Q: What does RPBE//rev-vdW-DF2 give for brookite (TiO₂) (remark: not checked against measurements)?
A: The harmonic free energy of formation at 200 °C (from solid Ti and O2 gas at 1 bar) is -2.532 eV/atom, the harmonic free energy of formation at 300 °C (from solid Ti and O2 gas at 1 bar) is -2.469 eV/atom and the harmonic free energy of formation at 400 °C (from solid Ti and O2 gas at 1 bar) is -2.408 eV/atom.

Q: What does transition-state theory on rev-vdW-DF2//r2SCAN+rVV10 give for the reaction HfCp2Me2 → Hf(C5H5)2Me* + Me* (HfCp2Me2 = bis(cyclopentadienyl)dimethylhafnium) at a full inhibitor layer of acetic acid (bound by AcOH → C2H3O2* + ½ H2; 7.4 per nm²) on bare W(110) (1.48 nm² cell, gas at 10 Pa) (remark: not checked against measurements; from a constrained structure, not a true saddle; with estimated vibrations)?
A: The log10 of the rate constant of the reaction from the adsorbed state in s⁻¹ (250 °C) is -58.2.

Q: What does PBEsol on HSE06 geometries give for a nitrogen interstitial defect in InGaZnO₄ in P2/m, monoclinic (spin-1/2 centre with charge +2 and pseudo-Cs symmetry, Ga/Zn row-ordered structure)?
A: The net spin on all the Ga atoms is 0.00 electrons, the net spin on all the In atoms is 0.01 electrons, the net spin on all the N atoms is 0.61 electrons, the net spin on all the O atoms is 0.36 electrons and the net spin on all the Zn atoms is 0.01 electrons.

Q: What does ωB97M-V//ωB97X-D3(BJ) give for the gas-phase ion-pair dissociation e⁻ + GeBrI → GeBr⁺ + I⁻ + e⁻ (remark: not checked against measurements)?
A: The thermochemical threshold energy at 0 K is 6.95 eV.

Task: estimate the HSE06 on r2SCAN geometries result for an O atom (bonded to 4 In; 3.86 Å from the defect) at an O vacancy holding one H (charge -1; as H on metal; the missing O was bonded to 1 In and 2 Ga; nearest metals Ga at 1.8 Å, In at 2.0 Å, Ga at 2.7 Å, Ga at 3.0 Å and Ga at 3.5 Å) in amorphous In-Ga oxide (In:Ga = 3:1) (remark: such values missed their lab check; a learned potential made the glass; it may ionize in a larger cell; metals trap two of the electrons, and in HSE06 such forms are almost never as stable as charge +1; the sign means little, as η is near 1).
Answer: quadrupole coupling C_Q of ¹⁷O 1.23 MHz

Q: What does ωB97M-V/SMD//B3LYP-D4 give for the fourth intermediate in the aqueous cleavage of the Si-O bond of Si(NHSiH3)2(OH)-OSiH3 (a cluster model of silicon oxynitride) by acid hydrolysis with H3O⁺ (3 further explicit waters, etchant at 1 mol/L, associative path; at this point: adduct)?
A: The Si-O Wiberg bond order (bond to the leaving group) is 0.40, the intrinsic atomic orbital charge on the central Si is 1.78 e and the intrinsic atomic orbital charge on the leaving O is -0.83 e.

Q: What does transition-state theory on r2SCAN+rVV10 give for tricarbonyl(cycloheptatriene)molybdenum adsorbed on a full inhibitor layer of (dimethylamino)trimethylsilane (bound by SiMe3(NMe2) + H* → SiC3H9* + C2H7N; 2.8 per nm²), less one molecule per cell, on a-SiO₂ slab with 4.1 surface OH per nm² (1.45 nm² supercell, gas pressure 10 Pa) (remark: not checked against measurements; one patch of a glass that a learned potential made; the slab has a lower form; with estimated vibrations)?
A: The log10 of the equilibrium fractional coverage by the intact molecule, ignoring reactions (250 °C) is -7.6.

Q: What does optB88-vdW//rev-vdW-DF2 give for the reaction CH₂C(CH)O* + O* → CH₂C(C)O* + OH* on the Pt(111) surface (remark: the same calculation in rev-vdW-DF2 missed its lab check)?
A: The activation barrier from the separately adsorbed reactants is 1.46 eV.

Task: estimate the r2SCAN+rVV10 result for the 180° domain wall on (10-10) in wurtzite Al0.741Sc0.130Y0.130N (the zigzag inversion boundary IDB*, one random arrangement of 216 sites).
Answer: mean bond length of Al (inside a domain) 1.915 Å, mean bond length of Sc (inside a domain) 2.109 Å, mean bond length of Y (inside a domain) 2.230 Å, mean bond length of Al (at the wall) 1.906 Å, mean bond length of Sc (at the wall) 2.147 Å and mean bond length of Y (at the wall) 2.217 Å

Task: estimate the ωB97M-V//ωB97X-D3(BJ) result for the gas-phase ion-pair formation e⁻ + SiHEt3 → SiEt3⁺ + H⁻ + e⁻ (remark: not checked against measurements).
Answer: thermochemical threshold energy at 0 K 9.13 eV

Q: What does ωB97M-V/SMD//B3LYP-D4 give for the wet-etch step in which HBr in water breaks the Al-N bond of the AlN cluster model Al(OH)₂(H₂O)-NHAl(OH)₂(H₂O) (extra explicit H2O: 3, etchant: 1 mol/L, preassociated, pathway: direct, no adduct) (remark: this method missed its lab check; the metal has fewer neighbors than in many solids, so may react far more easily than its film; the metal may hold too few waters; ωB97M-V's barriers on metals are below measured ones; forms with a further bridge, which can be much lower, were left out)?
A: The gas-phase electronic part of the Gibbs energy barrier at 25 °C is 41.8 kJ/mol, the continuum solvation part of the Gibbs energy barrier at 25 °C is 42.3 kJ/mol, the zero-point part of the Gibbs energy barrier at 25 °C is -13.6 kJ/mol, the thermal enthalpy part of the Gibbs energy barrier at 25 °C is 2.1 kJ/mol and the entropic (-TΔS) part of the Gibbs energy barrier at 25 °C is -4.6 kJ/mol.

Q: What does optB88-vdW//r2SCAN+rVV10 give for the reaction [C5H4N]* + MoO2Cl2 → Cl* + [C5H4N]MoO2Cl* at a full inhibitor layer of pyridine (bound by pyridine → C5H4N* + ½ H2; 4.5 per nm²), less one molecule per cell, on pristine TiN(100) (1.78 nm² surface unit cell) (remark: not checked against measurements; in the adsorbed product the ligand only bridges to the surface)?
A: The reaction energy (from the separated reactants to the adsorbed products) is -0.85 eV.